Simulation summary

Cs2ZrO3 [Cmcm] by HSE06 hybrid DFT → volume per atom 21.9 Å³/atom
Zr2S [Pnnm], (310) surface by DFT (PBEsol) → surface formation energy 1.65 J m⁻²
SrCa2Ti2O7 [I4/mmm], (001) surface by r2SCAN meta-GGA → surface formation energy 1.10 J m⁻²
YTi₂N [Cmmm, #65] by r2SCAN meta-GGA → B0 109 GPa
glaserite-type K3Na(SeO4)2 [P-3m1] by r2SCAN meta-GGA → total magnetic moment per atom 0.00 μB per atom
Fe₅Si₂B [I4/mcm, #140] by r2SCAN meta-GGA → formation enthalpy -0.22 eV atom⁻¹
LaMoN₃ [C2/c, #15] by HSE06 hybrid DFT → theoretical smallest valence-to-conduction band separation at the same k-point 3.22 eV, volumetric mass density 5.65 g/cc, E_compound − E_competing phases 15 meV/atom
HgCdTe₂ [R3m, #160] by r2SCAN+rVV10 → volumetric mass density 6.80 g/cc, E_compound − E_competing phases 4 meV/atom, E_coh per atom 2.10 eV atom⁻¹